Simulation summary

TiSn2S6 (space group P-31m), two-dimensional crystal, 1 layer; rev-vdW-DF2; EA: 6.45 eV
Ba2PdO3(001) (space group Immm), 13.2 Å film; DFT-PBEsol; EA: 2.27 eV
H2InPO5(001) (space group P-1), 13.0 Å film; WC; EA: 4.03 eV
ScSbO4(001) (space group P21/c), 7.9 Å film; hybrid DFT (HSE06); EA: 4.00 eV
CuIrS2, (11-20) film, about 14 Å thick (on the ordered crystal's own axes); hybrid DFT (HSE06); EA: 4.61 eV
Ga8Te3Se5 (space group Cm), sheet, 1 layer; rVV10 (remark: doubtful); EA: 4.53 eV
Hg3S2Se(010) (space group Cmc21), 10.9 Å film; DFT-PBEsol; EA: 5.01 eV
VMoO5 (space group Cm), (010) surface, 3.7 Å film; DFT-PBEsol; EA: 5.06 eV